Calculated properties

formula	symmetry	theory	result
Sr3LaBi4Cu2O12	P1	r2SCAN+rVV10	closest Cu–O contact distance 1.88 Å; closest Bi–O contact distance 2.06 Å; closest La–O contact distance 2.44 Å; closest Sr–O contact distance 2.55 Å
Cu4AuZn4	I4/mmm	r²SCAN	Cu–Cu nearest-neighbor distance 2.54 Å; Zn–Zn nearest-neighbor distance 2.55 Å; closest Au–Zn contact distance 2.68 Å
Sr3MgZn2	P4/mmm	r²SCAN	closest Sr–Zn contact distance 3.34 Å; closest Sr–Mg contact distance 3.64 Å
Tl2Ca2US6	C2/m	r2SCAN+rVV10	closest U–S contact distance 2.56 Å; closest Ca–S contact distance 2.81 Å; closest Tl–S contact distance 3.12 Å
BaFeNpO5	C2/c	r2SCAN+U	closest Fe–O contact distance 1.99 Å; closest Np–O contact distance 2.04 Å; closest Ba–O contact distance 2.63 Å
TlAg2CrCl8	P2/m	r2SCAN+U+rVV10	closest Cr–Cl contact distance 2.35 Å; closest Tl–Cl contact distance 2.52 Å; closest Ag–Cl contact distance 2.63 Å
CsHBrF	Pm	r2SCAN+rVV10	closest H–F contact distance 0.99 Å; closest H–Br contact distance 1.96 Å; closest Cs–F contact distance 3.13 Å
SrMg5Al2	Immm	r²SCAN	closest Mg–Al contact distance 2.79 Å; closest Sr–Al contact distance 3.42 Å